Compound & Space group & System & Method & Remark & Result & experiment \\
\hline
monoclinic Cl4CuFe & C2/m & freestanding sheet, 2L & DFT-LDA & - & net magnetic moment 0.83 μB/atom & - \\
Ga6S3SeTe2 & - & freestanding sheet & r2SCAN meta-GGA & doubtful: the cell and its end members may not have kept one structure & energy of mixing from Ga2SeS and Ga2TeS as such sheets -3.232 meV/atom & - \\
monoclinic HfO8Si3 & P2 & neutral vacant O site (site 2 of 4), supercell of 24 atoms & DFT (PBE) & - & calculated widest gap near the Fermi level 2.976 eV; calculated gap between filled and empty levels 2.976 eV & - \\
(100)-oriented tetragonal ordered Sn0.5Si0.5O2 surface & P-421m & d_slab = 8.9 Å & DFT (PBEsol) & - & surface energy 1.08 J/m2 & - \\
rhombohedral ordered ZnSn0.5Ge0.5O3 & R3 & - & rigid-ion Morse (force field) & - & bulk modulus 165 GPa & - \\
hexagonal BGaSiTi6 & P-6 & - & PET-OMAD-S (machine-learned potential) & - & volume 14.6 Å³/atom & - \\
(110)-oriented CsCl-type caesium iodide surface & - & d_slab = 15.9 Å & r2SCAN meta-GGA & - & ionization energy 5.17 eV & CsI (Pm-3m): ionisation energy 6.45 eV (photoelectric threshold) \\
Y2Re4SiGeC2 & Amm2 & - & DFT (PBE) & - & formation energy -0.39 eV/atom & - \\
Cu3AsS4 & Pmn21 & P substituting for As, 1 in 4 & MACE-MPA-0 (machine-learned potential) & - & substitution energy -0.55 eV & - \\
Mg2CdZn3Se6 & P3m1 & neutral Zn vacancy (site 1 of 3), 36-atom cell, from the pure elements & DFT (PBE) & doubtful: it includes the strain energy of another functional's geometry & formation energy 3.22 eV & - \\
rhombohedral gallium monophosphide & R-3m & - & DFT (PBE) & - & calculated smallest direct gap 1.348 eV & GaP (F-43m): smallest direct gap 2.78 eV (298 K, at zone centre) \\
(111)-oriented L12 Ir3Ta surface & Pm-3m & d_slab = 4.5 Å & DFT (PBE) & - & surface energy 2.53 J/m2 & - \\